Computed values

1. amorphous In-Ga-Zn-O (In:Ga:Zn = 2:1:3), Ga atom (bonded to 4 O; 3.34 Å from the defect) at an O vacancy holding one H (charge -1; as H on metal; the missing O was bonded to 1 In, 1 Ga and 1 Zn; nearest metals Zn at 1.7 Å, Ga at 1.7 Å, In at 2.3 Å, In at 2.8 Å and Zn at 3.2 Å): LAK on r2SCAN geometries (remark: such values missed their lab check; a learned potential made the glass; it may ionize in a larger cell; metals trap two of the electrons, and in HSE06 such forms are almost never as stable as charge +1) quadrupole coupling C_Q of ⁷¹Ga 18.3 MHz
2. interstitial O near the interface of amorphous Al2O3 on amorphous InGaZnO4, 3.0 Å into the amorphous InGaZnO4 from interface 2, bonded to 1 In + 1 O + 1 Zn at charge 0, bonded to 1 Al + 2 In + 1 Zn at charge -2: DFT-HSE06 (remark: one site in one model) net spin moment (charge state 0) 0.00 μB, length of the O atom's shortest bond, to O (charge state 0) 1.428 Å, intrinsic atomic orbital (IAO) charge of the O atom (charge state 0) -0.56 e
3. amorphous Ga-Zn oxide (Ga:Zn = 5:1), O atom (bonded to 3 Ga; 3.66 Å from the defect) at interstitial H (charge +1; as a hydroxyl; nearest metals Ga at 2.5 Å, Ga at 2.6 Å, Ga at 3.1 Å, Ga at 3.4 Å and Ga at 3.5 Å): HSE06 on r2SCAN geometries (remark: such values missed their lab check; a learned potential made the glass) quadrupole coupling C_Q of ¹⁷O 4.90 MHz
4. the gas-phase reaction Ir(iPr-amd)3 + H2O → Ir(OH)(iPr-amd)2 + HiPr-amd, iPr-amd: N,N'-diisopropylacetamidinato: ωB97M-V//PBE0-D3(BJ) (remark: not checked against measurements) Gibbs energy of reaction at 700 K and 1 bar 62 kJ/mol
5. the aqueous cleavage of the Si-Ge bond of Si(OH)F2-GeH3 (a cluster model of SiGe) by OH⁻, 3 further explicit waters, etchant at 1 mol/L, associative path: ωB97M-V/C-PCM//B3LYP-D4 (remark: this method missed its lab check; the change with temperature is unreliable; ωB97M-V's barriers for Ge and SiGe are far above those from measured etch rates) log10 of the Eyring rate per bond in s⁻¹ (80 °C, 1 mol/L of etchant) 5.6
6. α-quartz SiO2 in P3221, interstitial B, net spin 0 μB at charge -1 and 1 μB at charge -2, in a metastable form at charge -2: DFT-HSE06 (remark: such barriers missed their lab check, and real ones can be far lower) classical capture barrier from the configuration-coordinate curves (electron capture at charge -1) 0.22 eV, Marcus capture barrier (electron capture at charge -1) 0.20 eV
7. bare Mo(110), C atom (in C5H5; bonded to H and 2 C, and to Mo of the surface) of the adsorbed product of the step CoCp2 → Co(C5H5)* + C5H5*, coverage 0.89 per nm²: r2SCAN ΔSCF on r2SCAN+rVV10 geometries (remark: its lab check passed, but had no case like this; the product may have lower forms) core-level C 1s binding energy (from the Fermi level, calibrated to one measured line) 284.06 eV
8. amorphous HfO$_{2}$ surface bearing 6.7 OH per square nanometre, etch step *Hf + *OH + HCl(g) → *Hf-Cl + H2O(g) (HCl turning OH into H2O), cell area 1.19 nm²: RPBE//r2SCAN+rVV10 (remark: not checked against measurements; a barrierless path may exist; a higher saddle may lie on the way; a lower path may exist; one patch of a glass that a learned potential made; the saddle covers only a later part of the step) activation barrier (from the start of the path) 0.03 eV, transition-state energy (relative to the separated reactants) -0.15 eV
9. InGaZnO$_{4}$ in P2/m, #10, nitrogen-vacancy pair (N$_{\mathrm{O}}$–V$_{\mathrm{In}}$), Ga and Zn ordered in rows, charge +1, spin 1/2, on the In site with 6 O at a mean 2.19 Å and the O site with 1 Ga and 3 In at a mean 2.15 Å, about C1 symmetry, nucleus: N with 2 O at 1.37 to 1.38 Å, part of the defect and with the most spin: r2SCAN on HSE06 geometries (remark: in a test radical the isotropic part was over 25% off the all-electron value) isotropic ¹⁴N hyperfine coupling a 64.2 MHz, axial ¹⁴N hyperfine coupling b (A∥ = a + 2b) 43.7 MHz
10. amorphous Al3O3N, one Kr atom: r2SCAN+rVV10 (remark: not checked against measurements; a learned potential made the glass) solution energy at the lowest site (from the free gas, negative if bound, median over 5 cells) 2.22 eV, solution energy at the lowest site with zero-point energy (from the free gas, negative if bound, median over 5 cells) 2.25 eV
11. beta-Ga2O3 in C2/m, interstitial O, net spin 1 μB at charge +1 and 0 μB at charge 0: DD-r2SCAN (remark: such barriers missed their lab check, and real ones can be far lower) classical capture barrier from the configuration-coordinate curves (electron capture at charge +1) 0.41 eV, Marcus capture barrier (electron capture at charge +1) 0.42 eV
12. beta-Si$_{3}$N$_{4}$, phosphorus-vacancy pair (P$_{\mathrm{Si}}$–V$_{\mathrm{N}}$), N site in a shell of 3 Si, mean radius 1.74 Å, charge states +1 and 0 with net moments of 1 μB and 0 μB respectively: DD-r2SCAN (remark: one charge is never the lowest (negative U); such barriers missed their lab check, and real ones can be far lower) classical capture barrier from the configuration-coordinate curves (hole capture at charge 0) 0.58 eV, Marcus capture barrier (hole capture at charge 0) 0.32 eV
13. sapphire (Al$_{2}$O$_{3}$), bismuth at the aluminum position, M$_{tot}$ = 0 μ_B at q = +2, M$_{tot}$ = 1 μ_B at q = +1: HISS (remark: such values missed their lab check) relaxation energy (charge +2, from the geometry of charge +1) 1.55 eV, Huang Rhys factor (charge +2, from the geometry of charge +1) 33, effective phonon energy (charge +2, along the +2/+1 configuration coordinate) 39 meV, relaxation energy (charge +1, from the geometry of charge +2) 1.72 eV, Huang Rhys factor (charge +1, from the geometry of charge +2) 38, effective phonon energy (charge +1, along the +2/+1 configuration coordinate) 39 meV
14. wurtzite-structure GaN with 16.7% of its cation sites occupied by In, (0001) film, ε$_{xx}$ = ε$_{yy}$ = -1%, single SQS cell (Ga$_{40}$In$_{8}$N$_{48}$), lowest unconstrained switching pathway found, 48 f.u. switched: HSE06 on r2SCAN+rVV10 geometries (remark: not checked against measurements) switching barrier 114.6 meV per formula unit
15. AlN, beryllium-vacancy pair (Be$_{\mathrm{Al}}$–V$_{\mathrm{N}}$), M$_{tot}$ = 1 μ_B at q = +1, M$_{tot}$ = 0 μ_B at q = 0: HISS (remark: such values missed their lab check) relaxation energy (charge +1, from the geometry of charge 0) 1.21 eV, Huang Rhys factor (charge +1, from the geometry of charge 0) 30, effective phonon energy (charge +1, along the +1/0 configuration coordinate) 35 meV, relaxation energy (charge 0, from the geometry of charge +1) 1.29 eV, Huang Rhys factor (charge 0, from the geometry of charge +1) 27, effective phonon energy (charge 0, along the +1/0 configuration coordinate) 43 meV
16. p(2×2) asymmetric-dimer reconstruction of clean Ge(100), surface Ge atom (bonded to 3 Ge, and to C of the adsorbate; 0.4 Å below the adsorbate-free surface's top heavy atom; one of 2 alike) beside the adsorbed product of the step InMe2* → InMe* + Me* (earlier: InMe3 dissociates at its bond to Me), θ = 0.78 nm⁻²: PBEsol ΔSCF on r2SCAN+rVV10 geometries (remark: its lab check passed, but had no case like this; a 3p hole stands in for the 3d one; the product may have lower forms) core-level Ge 3d5/2 binding energy (from the vacuum level of the adsorbate-free surface, calibrated to one measured line) 33.80 eV, core-level Ge 3d5/2 binding-energy shift (relative to the substrate's own line) -0.02 eV
17. As$_{2}$Se$_{3}$ (amorphous), reaction As-As + HCl → As-Cl + H-As of one molecule with one As-As bond, minimum over the sampled bonds of this type: r2SCAN+rVV10 (remark: this method missed its lab check on reaction energies; a learned potential made the glass) reaction energy (from the free gas and the empty glass, negative if favourable) -0.10 eV
18. (111) facet of MgO, hydroxylated to 13.1 bridging OH per nm², surface O atom (bonded to 2 H and 3 Mg; donating an H bond to Br, donating 2 H bonds to O; 0.2 Å above the adsorbate-free surface's top heavy atom) beside reacted HBr (split into Br (with no bond to the surface) and H (on O)), θ = 1.09 nm⁻²: r2SCAN on r2SCAN+rVV10 geometries (remark: other products may be lower) Bader charge of O (ground state) -1.45 e, Bader charge of O (with the core hole, counting its charge) -0.92 e
19. Ga3AlP4 in P-43m, interstitial Ag, an ordered alloy, with the pure elements as reservoirs: r2SCAN with HSE06 band edges (remark: a lower state may be missing; not checked against measurements) formation energy with Fermi level in mid gap 2.54 eV, most stable charge with Fermi level in mid gap 1 e
20. protonolysis reaction MoF$_{6}$(g) + CH$_{3}$SH(g) → Mo(CH$_{3}$S)F$_{5}$(g) + HF(g): transition-state theory with Eckart tunneling on PBE0-D3(BJ)//ωB97X-D3(BJ) (remark: the same calculation in ωB97M-V missed its lab check on rates) log10 of the rate constant in cm³ molecule⁻¹ s⁻¹ (100 °C, high-pressure limit) -22.1, log10 of the rate constant in cm³ molecule⁻¹ s⁻¹ (200 °C, high-pressure limit) -20.4, log10 of the rate constant in cm³ molecule⁻¹ s⁻¹ (300 °C, high-pressure limit) -19.3, log10 of the rate constant in cm³ molecule⁻¹ s⁻¹ (400 °C, high-pressure limit) -18.5
21. monoclinic ZrO2 in P21/c, Sr on Zr's site next to a vacancy of O, charge -1, spin 1/2, on the O site with 3 Zr at a mean 2.09 Å, about C1 symmetry, nucleus: Zr with 6 O at 2.07 to 2.18 Å, with the most spin: DFT-HSE06 (remark: hardly checked against measurements for such a metal; the orbital term is left out, and may be large; the isotropic part lacks core polarization) axial ⁹¹Zr hyperfine coupling b (A∥ = a + 2b) -15.0 MHz
22. aqueous Si(GeH$_{3}$)(OH)$_{2}$-GeH$_{3}$ + HF$_{2}$⁻ reaction (Si–Ge cleavage, SiGe cluster model), associative attack at 1 molar etchant, with 4 more water molecules included explicitly: PBE0-D3(BJ)/SMD//B3LYP-D4 (remark: this method missed its lab check) Gibbs energy of the product complex relative to the separated reactants (25 °C) -71.9 kJ/mol
23. 4H-SiC in P63mc, Cl on C's site next to vanadium (V, which isn't a vacancy) on Si's site, 4H polytype, charge +3, spin 1/2, on the quasi-cubic site of C and the quasi-cubic site of Si, about Cs symmetry: PBEsol on HSE06 geometries net spin on all the C atoms 0.09 electrons, net spin on all the Cl atoms 0.01 electrons, net spin on all the Si atoms 0.08 electrons, net spin on all the V atoms 0.82 electrons
24. C in Fd-3m, Pd on C's site, charge -1, spin 3/2, about Td symmetry: DFT-HSE06 net spin on all the C atoms 2.13 electrons, net spin on all the Pd atoms 0.87 electrons
25. amorphous In-Ga-Zn-O (In:Ga:Zn = 1:3:6), O atom (bonded to 2 In and 2 Zn; 2.44 Å from the defect) at interstitial H (charge -1; as a hydroxyl; nearest metals Zn at 2.6 Å, Zn at 2.6 Å, Zn at 2.6 Å, Ga at 2.7 Å and Zn at 2.7 Å): DFT-r2SCAN (remark: such values missed their lab check; a learned potential made the glass; metals trap two of the electrons, and in HSE06 such forms are almost never as stable as charge +1; includes a lasting rearrangement of the glass) quadrupole coupling C_Q of ¹⁷O 3.89 MHz, field-gradient asymmetry η 0.29
26. amorphous In-Ga-Zn-O (In:Ga:Zn = 5:1:6), random atom, defect-free: HSE06 ΔSCF on r2SCAN geometries (remark: not checked against measurements; a learned potential made the glass) core-level O 1s binding-energy shift (relative to its element's mean in the defect-free film, mean over the 10 sites where it's bonded to 3 In and 1 Zn) -0.13 eV, core-level O 1s binding-energy shift (relative to its element's mean in the defect-free film, mean over the 3 sites where it's bonded to 4 In) 0.10 eV, core-level O 1s binding-energy shift (relative to its element's mean in the defect-free film, mean over the 5 sites where it's bonded to 1 In, 1 Ga and 2 Zn) 0.27 eV, core-level O 1s binding-energy shift (relative to its element's mean in the defect-free film, mean over the 3 sites where it's bonded to 1 In and 2 Zn) -0.45 eV, core-level O 1s binding-energy shift (relative to its element's mean in the defect-free film, mean over the 7 sites where it's bonded to 1 In and 3 Zn) 0.10 eV, core-level O 1s binding-energy shift (relative to its element's mean in the defect-free film, mean over the 3 sites where it's bonded to 4 Zn) -0.19 eV
27. a-InGaO (In:Ga = 1:1), In atom (bonded to 6 O at 2.16 to 2.24 Å), pristine structure from quench run 6: HSE06 on r2SCAN geometries (remark: such values missed their lab check, which had only other elements; a learned potential made the glass; the sign means little, as η is near 1) quadrupole coupling C_Q of ¹¹⁵In -88 MHz
28. clean (10-10) facet of GaN, ordered monolayer of the carboxylic acid C19H38O2 (R-COOH → RCOO* + H*, R = octadecyl, H* on a surface anion), 3.04 × 10¹⁴ molecules/cm², 1 per cell: optB88-vdW on rev-vdW-DF2 geometries (remark: not checked against measurements) reaction energy per molecule (from the uncoated surface and the gas, negative if favourable) -5.53 eV
29. reaction Ru(PhEt)(chd)* → Ru(cyclo[C(CH2CH2)CHCHCHCHCH])(chd)* + H* on Ru(10-15) precovered with 5.9 O per nm², 1.69 nm² cell, PhEt: ethylbenzene, chd: 1,3-cyclohexadiene: r2SCAN+rVV10//rev-vdW-DF2 (remark: the same calculation in rev-vdW-DF2 missed its lab check on clean surfaces' barriers; the layer rearranges into a higher form than its reference, and a lower one may exist; the search may have missed a lower arrangement of the layer; the clean surface was searched harder than the layer) energy of the transition state less that on the clean surface, both relative to the gas 2.55 eV
30. a-ZrF$_{4}$, reaction Zr* + 4 F* + 2 HBr(g) → Zr vacancy + ZrF2Br2(g) + 2 HF(g) at a top Zr atom (originally bonded to 6 F), cell area 1.39 nm²: rev-vdW-DF2//r2SCAN+rVV10 (remark: r2SCAN+rVV10 missed its lab check on which materials etch; one site of one small amorphous model) overall reaction energy per atom removed 2.84 eV
31. Mg at the Mo/TaN coincidence phase boundary, (110) plane of Mo against the Ta-terminated (0001) plane of WC-type TaN, solute coverage 1 atom per 1.05 nm², 15:14 coincidence cell, 0.4° rotation, TaN strained 1.4% and -0.7%: RPBE (remark: the same calculation in r2SCAN missed its lab check; an idealized interface, with no sites tried inside the TaN) Rice-Wang change in the work of separation per solute atom (negative if embrittling) (solute on the Mo fracture surface) -1.17 eV
32. ligand redistribution NbBr$_{5}$(g) + SiH$_{2}$I$_{2}$(g) → NbBr$_{4}$I(g) + SiH$_{2}$BrI(g): ωB97X-D3(BJ) Si-Br distance (new bond in the second product) 2.20 Å, Si-Br Mayer bond order (new bond in the second product) 1.17, Hirshfeld charge on the Si in the second product 0.27 e